DFT results

| Formula | Space group | System | Theory | Remark | Result |
|---|---|---|---|---|---|
| orthorhombic NiMnSb2O8 | Cmmm | - | PET-OMat-S (machine-learned potential) | - | G_VRH 93.12 GPa; Hill-averaged Young's modulus 236.8 GPa; Poisson's ratio ν_H in the Hill approximation 0.272; polycrystalline longitudinal elastic wave velocity v_l 7.012 km/s; aggregate shear-wave velocity V_S 3.926 km/s; Debye temperature (elastic) 583.0 K |
| Au2Cu3 | C2/m | - | EAM (force field) | - | G_VRH 25.17 GPa; Hill-averaged Young's modulus 70.62 GPa; E − E(R-3m) -43.25 meV per atom; Poisson's ratio ν_H in the Hill approximation 0.403; polycrystalline longitudinal elastic wave velocity v_l 3.349 km/s; aggregate shear-wave velocity V_S 1.349 km/s |
| tetragonal In2GaPSb2 | I-4m2 | - | DFT (PBEsol) | - | G_VRH 26.74 GPa; Hill-averaged Young's modulus 68.50 GPa; elastic modulus C11 92.52 GPa; elastic modulus C12 23.56 GPa; elastic modulus C13 39.76 GPa; elastic modulus C33 77.39 GPa |
| orthorhombic ordered HgSe0.6Te0.4 | Imm2 | - | Stillinger-Weber (force field) | - | G_VRH 16.61 GPa; Hill-averaged Young's modulus 44.62 GPa; Poisson's ratio ν_H in the Hill approximation 0.343; polycrystalline longitudinal elastic wave velocity v_l 2.912 km/s; aggregate shear-wave velocity V_S 1.423 km/s; Debye temperature (elastic) 152.7 K |
| La4As2SbBi | P2/m | - | PET-OMAD-S (machine-learned potential) | - | G_VRH 21.44 GPa; Hill-averaged Young's modulus 57.05 GPa; Poisson's ratio ν_H in the Hill approximation 0.331; polycrystalline longitudinal elastic wave velocity v_l 3.539 km/s; aggregate shear-wave velocity V_S 1.780 km/s; Debye temperature (elastic) 187.6 K |
| trigonal CsPbInCl6 | P312 | - | MACE-MPA-0 (machine-learned potential) | - | G_VRH 3.89 GPa; Hill-averaged Young's modulus 10.26 GPa; elastic modulus C11 20.55 GPa; elastic modulus C12 12.77 GPa; elastic modulus C13 5.41 GPa; elastic modulus C33 9.04 GPa |
| tetragonal Ru2PtGa3 | P4/mmm | - | SevenNet-0 (machine-learned potential) | - | G_VRH 32.40 GPa; Hill-averaged Young's modulus 91.60 GPa; elastic modulus C11 218.5 GPa; elastic modulus C12 154.9 GPa; elastic modulus C13 158.5 GPa; elastic modulus C33 210.2 GPa |
| hexagonal NaPuCO5 | P63/mmc | - | r2SCAN meta-GGA | - | G_VRH 25.94 GPa; Hill-averaged Young's modulus 66.12 GPa; elastic modulus C11 147.1 GPa; elastic modulus C12 62.74 GPa; elastic modulus C13 9.08 GPa; elastic modulus C33 56.65 GPa |
| PtCo2Ni9 | P4/mmm | at 4 GPa | MACE-MPA-0 (machine-learned potential) | - | G_VRH 108.8 GPa; Hill-averaged Young's modulus 284.3 GPa; elastic modulus C11 342.9 GPa; elastic modulus C12 198.4 GPa; elastic modulus C13 197.7 GPa; elastic modulus C33 336.3 GPa |
| tetragonal MgCo2Pb | P4/mmm | - | MACE-MPA-0 (machine-learned potential) | - | G_VRH 48.80 GPa; Hill-averaged Young's modulus 125.6 GPa; elastic modulus C11 166.7 GPa; elastic modulus C12 44.90 GPa; elastic modulus C13 82.06 GPa; elastic modulus C33 134.8 GPa |
| tetragonal La2Ni2SnSiN2 | P4mm | - | PET-OMat-S (machine-learned potential) | - | G_VRH 52.51 GPa; Hill-averaged Young's modulus 136.9 GPa; elastic modulus C11 157.0 GPa; elastic modulus C12 86.74 GPa; elastic modulus C13 88.19 GPa; elastic modulus C33 214.5 GPa |
| tetragonal Li2BaCrO4 | I-42m | in the Li2SrCrO4 lattice | r2SCAN meta-GGA | - | G_VRH 29.51 GPa; Hill-averaged Young's modulus 82.36 GPa; elastic modulus C11 194.2 GPa; elastic modulus C12 101.4 GPa; elastic modulus C13 96.22 GPa; elastic modulus C33 206.5 GPa |
| tetragonal WCr2PtC | P4/mmm | - | MACE-MPA-0 (machine-learned potential) | - | G_VRH 124.6 GPa; Hill-averaged Young's modulus 324.7 GPa; highest zone-center phonon frequency of the computed cell 854.2 1/cm; Poisson's ratio ν_H in the Hill approximation 0.303; polycrystalline longitudinal elastic wave velocity v_l 5.809 km/s; aggregate shear-wave velocity V_S 3.088 km/s |
| tetragonal Sc2GeTe | I-42d | - | PET-OMat-S (machine-learned potential) | - | G_VRH 4.90 GPa; Hill-averaged Young's modulus 14.18 GPa; elastic modulus C11 44.86 GPa; elastic modulus C12 41.77 GPa; elastic modulus C13 40.62 GPa; elastic modulus C33 58.38 GPa |
| cubic Li9NO3 | Pm-3m | - | MACE-MPA-0+D3(BJ) (machine-learned potential) | - | G_VRH 71.12 GPa; Hill-averaged Young's modulus 172.3 GPa; elastic modulus C11 193.5 GPa; elastic modulus C12 52.41 GPa; elastic modulus C44 71.51 GPa; Poisson's ratio ν_H in the Hill approximation 0.211 |
| triclinic Mo2VTe4 | P-1 | - | PET-OMat-S (machine-learned potential) | - | G_VRH 41.64 GPa; Hill-averaged Young's modulus 95.27 GPa; highest zone-center phonon frequency of the computed cell 260.7 1/cm; Poisson's ratio ν_H in the Hill approximation 0.144; polycrystalline longitudinal elastic wave velocity v_l 3.559 km/s; aggregate shear-wave velocity V_S 2.295 km/s |
| monoclinic Au4CoSn2S7 | C2 | - | MACE-MPA-0 (machine-learned potential) | not the ground state | G_VRH 8.24 GPa; Hill-averaged Young's modulus 20.60 GPa; Poisson's ratio ν_H in the Hill approximation 0.250; polycrystalline longitudinal elastic wave velocity v_l 2.010 km/s; aggregate shear-wave velocity V_S 1.160 km/s; Debye temperature (elastic) 130.5 K |
| orthorhombic Mn3Co3Al5Ge | Cmm2 | - | MACE-MPA-0 (machine-learned potential) | - | G_VRH 79.12 GPa; Hill-averaged Young's modulus 199.2 GPa; Poisson's ratio ν_H in the Hill approximation 0.259; polycrystalline longitudinal elastic wave velocity v_l 6.285 km/s; aggregate shear-wave velocity V_S 3.585 km/s; Debye temperature (elastic) 513.2 K |
| tetragonal YSc2GaC | P4/mmm | - | MACE-MPA-0 (machine-learned potential) | - | G_VRH 72.83 GPa; Hill-averaged Young's modulus 173.4 GPa; elastic modulus C11 200.0 GPa; elastic modulus C12 54.57 GPa; elastic modulus C13 37.33 GPa; elastic modulus C33 183.3 GPa |
| rhombohedral ZnHfO3 | R-3 | in the ZnTiO3 lattice | PET-OMat-S (machine-learned potential) | - | G_VRH 53.67 GPa; Hill-averaged Young's modulus 149.9 GPa; elastic modulus C11 366.8 GPa; elastic modulus C12 260.2 GPa; elastic modulus C13 186.0 GPa; elastic modulus C33 261.4 GPa |
| cubic SrGeF6 | Fm-3m | - | PBEsol+D3(BJ)-ATM | - | G_VRH 20.93 GPa; Hill-averaged Young's modulus 55.85 GPa; elastic modulus C11 148.4 GPa; elastic modulus C12 10.11 GPa; elastic modulus C44 6.55 GPa |
| monoclinic CrWFe10 | Cm | - | PET-OMat-S (machine-learned potential) | - | G_VRH 94.89 GPa; Hill-averaged Young's modulus 229.7 GPa; Poisson's ratio ν_H in the Hill approximation 0.210; polycrystalline longitudinal elastic wave velocity v_l 5.084 km/s; aggregate shear-wave velocity V_S 3.080 km/s; Debye temperature (elastic) 455.8 K |
| cubic BaSiBr6 | Fm-3m | - | PET-MAD-S 1.6 (machine-learned potential) | - | G_VRH 6.53 GPa; Hill-averaged Young's modulus 17.80 GPa; elastic modulus C11 52.31 GPa; elastic modulus C12 6.50 GPa; elastic modulus C44 1.78 GPa; Poisson's ratio ν_H in the Hill approximation 0.364 |
| tetragonal RhPd3Cu4 | I4/mmm | - | MACE-MPA-0 (machine-learned potential) | - | G_VRH 43.06 GPa; Hill-averaged Young's modulus 117.4 GPa; elastic modulus C11 247.6 GPa; elastic modulus C12 44.72 GPa; elastic modulus C13 136.8 GPa; elastic modulus C33 157.8 GPa |
| hexagonal Ag9InSn2 | P-6m2 | - | PET-OMat-S (machine-learned potential) | - | G_VRH 12.21 GPa; Hill-averaged Young's modulus 34.65 GPa; elastic modulus C11 88.93 GPa; elastic modulus C12 75.41 GPa; elastic modulus C13 46.18 GPa; elastic modulus C33 127.7 GPa |
| monoclinic Mg4ZnSeTe4 | Cm | - | PET-MAD-S 1.6 (machine-learned potential) | - | G_VRH 15.59 GPa; Hill-averaged Young's modulus 41.34 GPa; Poisson's ratio ν_H in the Hill approximation 0.326; polycrystalline longitudinal elastic wave velocity v_l 3.876 km/s; aggregate shear-wave velocity V_S 1.969 km/s; Debye temperature (elastic) 209.0 K |
| TiZr2C2 | Immm | - | SevenNet-0 (machine-learned potential) | - | G_VRH 63.77 GPa; Hill-averaged Young's modulus 168.2 GPa; Poisson's ratio ν_H in the Hill approximation 0.319; polycrystalline longitudinal elastic wave velocity v_l 6.452 km/s; aggregate shear-wave velocity V_S 3.327 km/s; Debye temperature (elastic) 453.1 K |
| hexagonal Nb6Sn2As | P-62m | - | PET-MAD-S 1.6 (machine-learned potential) | - | G_VRH 57.73 GPa; Hill-averaged Young's modulus 152.6 GPa; elastic modulus C11 220.1 GPa; elastic modulus C12 107.7 GPa; elastic modulus C13 114.4 GPa; elastic modulus C33 176.2 GPa |
| tetragonal AgNaZnSiTe4 | I-4 | - | PET-MAD-S 1.6 (machine-learned potential) | - | G_VRH 11.64 GPa; Hill-averaged Young's modulus 31.58 GPa; elastic modulus C11 45.39 GPa; elastic modulus C12 32.72 GPa; elastic modulus C13 28.98 GPa; elastic modulus C33 58.94 GPa |
| monoclinic Cd6STeSe4 | C2/m | - | PET-MAD-S 1.6 (machine-learned potential) | - | G_VRH 29.14 GPa; Hill-averaged Young's modulus 75.63 GPa; Poisson's ratio ν_H in the Hill approximation 0.298; polycrystalline longitudinal elastic wave velocity v_l 3.853 km/s; aggregate shear-wave velocity V_S 2.068 km/s; Debye temperature (elastic) 240.5 K |
| TaMn4Al3 | P4/mmm | - | PET-OMat-S (machine-learned potential) | doubtful: the cell is unstable against strain in DFT | G_VRH 71.62 GPa; Hill-averaged Young's modulus 185.7 GPa; elastic modulus C11 196.1 GPa; elastic modulus C12 139.2 GPa; elastic modulus C13 112.8 GPa; elastic modulus C33 248.4 GPa |
| tetragonal Mg2Hf2Sc | I4/mmm | - | PET-OMat-S (machine-learned potential) | - | G_VRH 32.84 GPa; Hill-averaged Young's modulus 84.33 GPa; elastic modulus C11 106.5 GPa; elastic modulus C12 38.59 GPa; elastic modulus C13 50.87 GPa; elastic modulus C33 91.97 GPa |